Cu Σ5(210) STGB with S segregation; VASP (PBEsol); work of separation (WoS): 2.29 J/m^2; energy change on solute segregation: -1.26 eV per solute; segregation energy of the most weakly bound solute: -1.26 eV; grain-boundary expansion eGB: 0.744 Å
LaGdAc₂O₆ (Pm); r2SCAN meta-GGA; calculated lowest direct bandgap: 4.12 eV
RbAl(SO₄)₂ (P3̄m1); r2SCAN meta-GGA; magnetic moment per atom: 0.0 μB per atom
GaP grown at 1000 °C (anion share 0.5) with Be at a doping level of 10^19 cm⁻³; VASP (PBEsol with hybrid band edges) (remark: in holes, at the solubility limit); base-10 logarithm of the doping limit per cm³: 19.41
YFeC₂ (Amm2); r2SCAN meta-GGA; magnetic moment per atom: 0.0 μB per atom
Si: silicon with 1 C added and 3 Si removed, in charge state −2, structure 26d61f; our DFT code (PBEsol); relative energy (starting structure = 0): -2.00 eV
AcPdBi (P6₃/mmc); r2SCAN meta-GGA; ΔEf: -1.0 eV atom⁻¹
La2RhSi2 (C2/m); r2SCAN meta-GGA; largest atomic magnetic moment: 0.18 μB; magnetization: 0.00 T; abs(P(EF)): 0.0 %; energetic preference for ferromagnetism over the lowest-lying alternative ordering: -4 meV per magnetic atom